Computed values

crystal, space group, case, method, remark, result
4H-polytype SiC(0001) with every topmost Si atom bearing one OH, -, "ordered monolayer of the aminosilane C12H29NSi (O-H* + R-SiMe2(NMe2) → O-SiMe2R* + HNMe2, R = octyl), 2.04 molecules/nm², 1 per cell", optB88-vdW on rev-vdW-DF2 geometries, "this kind of calculation missed its lab check; on the hexagonally stacked one of this polytype's two terraces; such changes were mostly too negative; the uncoated slab has two close forms, which differ in work function", "work function change upon coating (vacuum level shift, no band bending) 0.05 eV"
HfZrO4, Pc, "Ga on Hf's site next to Ti on Hf's site, an ordered alloy, in its lowest form at each charge", DD-r2SCAN, not checked against measurements, "lowest principal elastic dipole moment at charge -1 and EF = Ev (positive sign: defect expands the lattice) -8.8 eV; P2 (principal elastic dipole components ordered P1 ≤ P2 ≤ P3, positive = expansive), q = -1, EF = E_VBM -4.4 eV; largest principal value of the elastic dipole tensor in charge state -1 with the Fermi level at the VBM (positive for lattice expansion) 2.1 eV"
a-SiO2 (4.1 F/nm²), -, "etch step (*O)3SiF + CF2(g) → (*O)2SiF-CF2-*O (CF2 inserting into the Si-O back bond), Si site with starting neighbours F 1.56 Å, O 1.61 Å, O 1.62 Å, O 1.64 Å, the 1.62 Å bond being cleaved, cell area 1.45 nm²", HSE06-D3(BJ)//r2SCAN+rVV10, "r2SCAN+rVV10 missed its lab check on barriers; one patch of a glass that a learned potential made; one site of one small amorphous model; the surface is metastable, as it has a lower form", "activation energy Ea with respect to the adsorbed reactant state 0.68 eV; ETS (relative to separated reactants) 0.43 eV; ΔE‡_rev 1.83 eV; overall reaction barrier, taken as the greatest climb from any state to one after it 0.68 eV"
InGaZnO4 (R3m) with Br on 6.25% of the O sites (3.1×10²¹ cm⁻³), -, "crystal with Ga and Zn in separate layers, periodic array of neutral dopants, site beside 1 Ga and 3 Zn, at the undoped r2SCAN lattice, site symmetry 3m, no spin-orbit coupling", LAK on r2SCAN geometries, not checked against measurements; the structure may be peculiar to so small a cell, number of free electrons per dopant atom 1
reaction Co(iPr-dad)2* → Co(CH3CH(CH3)NCHCNCH(CH3)CH3)(iPr-dad)* + H* on Co/Si-terminated CoSi2(110), -, "iPr-dad: 1,4-diisopropyl-1,4-diazabutadiene", rev-vdW-DF2, this method puts whole depositions too far uphill, "reaction energy relative to isolated adsorbed species, without coadsorbate interactions -2.03 eV"
gaseous SbHMe, -, name: hydrido(methyl)antimony, binary-encounter-Bethe (BEB) theory on G0W0 levels//ωB97X-D3(BJ), this method missed its lab check, peak value of the total electron ionisation cross-section Q_ion 8.94 Å²
"F-doped amorphous In-Zn-O (one F_O, In:Zn = 1:1)", -, "oxygen site, original nearest neighbors: Zn 1.95 Å, In 2.05 Å, In 2.11 Å", HSE06 (relaxed in HSE06), a learned potential made the glass; not checked against measurements; one site in one model; includes a lasting rearrangement of the glass, "Fermi level, counted upwards from the conduction band minimum, at which the ion takes two electrons and parts into a neutral O vacancy and a distant ion (charge +1) 0.76 eV"
"Hf0.5Zr0.5O2:Sr (Pca2₁, 3.12% cation-site substitution, 1.56% of O sites vacant for charge balance)", -, "εxx = εyy = -3% referred to the polar phase's (111) plane, this phase's own lowest-energy orientation, one SQS realization, Zr16Hf15SrO63", r2SCAN+rVV10, -, effective coordination number around O 3.3; mean O bond length 2.116 Å
gaseous SiF3(StBu), -, name: (tert-butanethiolato)trifluorosilane, G0W0@ωB97X-D3(BJ)//ωB97X-D3(BJ), -, "BE of occupied level 1 (levels counted from the highest, degeneracies grouped) 10.0 eV; BE of occupied level 2 (levels counted from the highest, degeneracies grouped) 11.5 eV; BE of occupied level 3 (levels counted from the highest, degeneracies grouped) 12.3 eV; BE of occupied level 4 (levels counted from the highest, degeneracies grouped) 12.7 eV; BE of occupied level 5 (levels counted from the highest, degeneracies grouped) 13.0 eV; BE of occupied level 6 (levels counted from the highest, degeneracies grouped) 13.7 eV"
MoSi2, I4/mmm, "vacancy-assisted cadmium migration, Si-substitutional, in a pair with V_Si, rich limits at Δμi = 0 or zero vacancy formation energy, whichever is reached first, without other compounds", optB86b-vdW on r2SCAN geometries, the same calculation in r2SCAN missed its lab check; may not be converged with the cell's size; diffusion in real samples may be far faster, "activation energy of diffusion with equilibrium vacancies, Mo-rich 2.37 eV; activation energy of diffusion with equilibrium vacancies, Si-rich 3.06 eV"
zinc-blende ZnSe, -, "selenium-site antimony (Sb_Se), 1×10²⁰ cm⁻³ of defects in the -1 charge state, neglecting phonon-carrier scattering", HSE06 (partly with r2SCAN force constants) + T-matrix and Boltzmann transport, the same calculation in r2SCAN missed its lab check on dopants that give free carriers; the change in the bonds probably reaches beyond the atoms calculated, lattice thermal conductivity at 300 K with defect scattering from the mass difference only 16.6 W/m-K
"ZB ZnS(110) with H2S at one per top Zn site, one in three dissociated to SH and H", -, "etch step *Zn + *SH + HF(g) + HF(g) → *Zn-F + HF(g) + H2S(g) (HF turning SH into H2S, with a second HF as the proton's relay), 1.22 nm² surface cell", r2SCAN+rVV10, the reference surface relaxed to a lower form; the saddle covers only part of the step, "r(Zn-F) at the TS, bond formed 2.07 Å; r(F-H) at the TS, bond formed 1.08 Å; r(S-H) at the TS, bond formed 1.41 Å; F–H distance at the saddle point, shorter of two bonds broken by the reaction 1.20 Å; F–H distance at the saddle point, longer of two bonds broken by the reaction 1.54 Å; sulfur-zinc distance in the transition-state geometry, for the bond that breaks 2.42 Å"
zinc-blende AlAs, F-43m, "vacancy of As, net spin 1 μB at charge +2 and 0 μB at charge +1", DFT-r2SCAN, one charge is never the lowest (negative U); such energies were too low in their lab check, "photon energy of vertical emission on electron capture at charge +2, if radiative 1.19 eV; Franck-Condon photoionization energy for hole release from charge +2 0.62 eV"
hydroxylated β-Ga2O3(010) surface with 5.8 terminal and 5.8 bridging OH groups per nm², -, "O atom (in C4H13N2OSn; bonded to H and Sn, and to Ga of the surface) of the adsorbed product of the step O-Sn(NMe2)3* + H2O → O-Sn(NMe2)2(OH)* + HNMe2 (earlier: Sn(NMe2)4 binds at O-H and loses NMe2 as HNMe2), surface concentration Γ = 0.73 nm⁻²", r2SCAN+rVV10, the product may have lower forms, O–H bond length 0.97 Å; O–Sn bond length 2.17 Å; adsorbate–substrate bond distance d(O–Ga) 2.01 Å; height above the topmost non-hydrogen atom of the adsorbate-free surface -0.3 Å
amorphous HfO2 on amorphous In3GaZn2O8, -, In atom (bonded to 6 O at 2.16 to 2.36 Å; 1.7 Å from the defect's centre; 1.0 Å into the amorphous In3GaZn2O8 from the interface) at an O vacancy with added 2 H (charge +4; at the interface) in a stack, r2SCAN ΔSCF on HSE06 geometries, atoms' shifts narrowly missed their lab check; one small model of the interface; includes a wider rearrangement of the stack; the passivant doesn't stay bonded at the defect, XPS binding-energy shift of In 3d from the same atom's defect-free value 1.01 eV
adsorbed O monomer on ML 1T-PtSe2, -, -, rev-vdW-DF2, the same calculation in r2SCAN+rVV10 missed its lab check on barriers, lowest hopping diffusion barrier 1.112 eV
amorphous indium gallium oxide with an atomic In:Ga ratio of 2:1, -, "O atom (bonded to 2 In and 2 Ga; 2.64 Å from the defect) at an O vacancy (charge +2; the missing O was bonded to 2 In and 2 Ga; nearest metals In at 2.1 Å, Ga at 2.2 Å, In at 2.2 Å, Ga at 2.5 Å and Ga at 3.7 Å)", LAK on r2SCAN geometries, "such values missed their lab check; a learned potential made the glass; the sign means little, as η is near 1", ¹⁷O NMR quadrupolar coupling parameter C_Q -2.53 MHz
reaction CH3OH* + F* → CH3O* + HF* on Ru(0001) precovered with 11.8 F per nm², -, surface cell area 1.02 nm², RPBE//rev-vdW-DF2, "only an estimate, as no saddle converged", reaction barrier referenced to the separately adsorbed reactants 1.28 eV
GaSb-I, -, "vacancy–gallium complex (V_Sb–Ga_Sb), charge -1, atom: Ga with 4 Ga at 2.41 to 2.47 Å, part of the defect", HSE06 ΔSCF on r2SCAN geometries, "such values missed their lab check, which had only other elements; one k-point can split like atoms by about 0.3 eV", change in gallium 2p binding energy from its perfect-crystal value -1.38 eV
InF3 (01-12) surface, -, "ligand transfer F* + AlCl2(CH3) → Cl* + AlFCl(CH3), which hands Cl to a top In atom (originally bonded to 6 F), 1.17 nm² surface cell", RPBE//r2SCAN+rVV10, not checked against measurements; the path is probably at a poor site, "energy of reaction between the separated reactants and the separated products -0.44 eV; reaction energy to the adsorbed products, referenced to the separated reactants, excluding desorption -0.69 eV; energy of the desorbed gaseous product relative to its adsorbed state 0.25 eV"
O_i near the SiO2/4H-SiC interface on the polar c-plane faces, -, "0.6 Å into the amorphous SiO2 from interface 2, the C face, (000-1), of 4H-SiC against SiO2, bonded to 1 C + 2 Si at charge +2, bonded to 2 Si at charge -2", DFT-r2SCAN, one site in one model; a metastable level in HSE06; its depth differs with its charge; the same calculation in HSE06 missed its lab check, thermodynamic charge-state transition energy (+2/+1) measured from the valence band top of 4H-SiC 0.10 eV
TiSi2, P6222, "C40 structure, in tension along [10-10], other stresses relaxed", DFT-r2SCAN, -, effective elastic modulus of the slowest sound wave at tensile strain ε = 12.5% 23.8 GPa
amorphous indium gallium oxide with an atomic In:Ga ratio of 1:5, -, "O atom (bonded to 3 Ga; 2.94 Å from the defect) at interstitial H (charge -1; as H on metal; nearest metals Ga at 1.6 Å, In at 2.1 Å, Ga at 3.0 Å, Ga at 3.0 Å and Ga at 3.3 Å)", LAK on r2SCAN geometries, such values missed their lab check; a learned potential made the glass; usually not the lowest form at this charge, ¹⁷O NMR quadrupolar coupling parameter C_Q 4.76 MHz
added O atom at a regular Si-Si bond near the Si4O5N2/Si(001) interface, -, "in the amorphous Si4O5N2, 0.1 Å away from interface 2", DFT-HSE06, one site in one model, "net spin magnetic moment in charge state +2 0.00 Bohr magnetons; length of the shortest bond formed by the O atom, with Si, charge state +2 1.743 Å; intrinsic atomic orbital (IAO) partial charge of O in charge state +2 -0.82 e"
Os, P63/mmc, "unsupported 1.08-nm-thick nanosheet with (0001) faces, made, 5 layers of atoms, upper face decorated with ordered chlorine adatoms at an areal density of 7.7 nm⁻²", RPBE on rescaled r2SCAN geometries, -, N(EF) per atom of the conductor 1.10 states/(eV atom)
reaction Si2H6* → 2 SiH3* on Co/Si-terminated CoSi(100) precovered with 3.2 Me-amd per nm², -, "1.56 nm² cell, Me-amd: N,N'-dimethylacetamidinate", optB88-vdW//rev-vdW-DF2, the same calculation in rev-vdW-DF2 missed its lab check on clean surfaces' barriers; the layer has a lower arrangement that the search missed; the saddle has no imaginary mode on a rigid slab, "Ea,rev (from separately adsorbed products) 1.22 eV; transition-state energy referenced to the vapor-phase reactant -0.51 eV"
a 5-layer stack of H-MoTe2 in AbA BcB AbA BcB CaC stacking, -, "sites lettered from the bottom, anions in capitals", r2SCAN+rVV10, not checked against measurements, interlayer binding energy per van der Waals gap 21.64 meV Å⁻²; change in electrostatic potential from the bottom vacuum to the top vacuum -105.8 mV; 2D sheet polarization normal to the plane (positive toward the top) -0.937 pC/m
"initially bare Nb(110), after adsorbing 1.1 F per nm²", -, "reaction 1/2 F2(g) → F(surface), 0.92 nm² cell", rev-vdW-DF2//r2SCAN+rVV10, r2SCAN+rVV10 missed its lab check, mean energy change of the reaction on going from zero to this coverage -4.70 eV
AlH(CH3)2* → AlH(CH3)* + CH3* on Al/Ni-terminated NiAl(110) with 22.4 Ni/nm² preadsorbed, -, surface cell area 0.94 nm², rev-vdW-DF2, this method missed its lab check on clean surfaces' barriers; an adsorbed state may be short-lived; the surface itself rearranges; the program warned about an electronic state; the layer rearranges into a lower form than its reference, "Ea,rev (from separately adsorbed products) 0.46 eV"
(V_N + H) near the interface of GaN(0001) with overlying HfO2, -, "interface 1 (HfO2 on Ga-polar GaN(0001)), 1.5 Å into the GaN", DFT-r2SCAN, one site in one model; includes a wider rearrangement of the stack; its depth differs with its charge; not checked against measurements, energy gain on capture of a free H atom (positive if bound) without change of the charge state 0 2.80 eV; energy gain on capture of a free H atom (positive if bound) without change of the charge state -1 2.08 eV; energy gain on capture of a free H atom (positive if bound) without change of the charge state -2 2.61 eV
hafnon (HfSiO4), -, "hydrogen–lanthanum complex (H_i–La_Hf), charge +1, spin 1/2, about C1 symmetry, nucleus: O with 1 Si at 1.66 Å and 2 Hf at 2.19 to 2.30 Å, 2.24 Å from the atom with the most spin", DFT-HSE06, the defect's images may have set the spin's place, ¹⁷O isotropic hyperfine coupling constant -55.5 MHz; uniaxial hyperfine constant b of the oxygen-17 nucleus (A∥ = a + 2b) -59.2 MHz; spin-up minus spin-down electron count in the atom's Voronoi cell 0.354 electrons; s-projected spin magnetization within the atom's PAW sphere 0.009 electrons; p-projected spin magnetization within the atom's PAW sphere 0.306 electrons
monoclinic HfO2, P21/c, "Ca on Hf's site next to Zr on Hf's site, charge -1, spin 1/2, about C1 symmetry, nucleus: Zr with 7 O at 1.95 to 2.30 Å, part of the defect, 3.83 Å from the atom with the most spin", r2SCAN on HSE06 geometries, "this charge is never the stable one; the sign means little, as η is near 1", quadrupolar coupling constant of ⁹¹Zr -31.8 MHz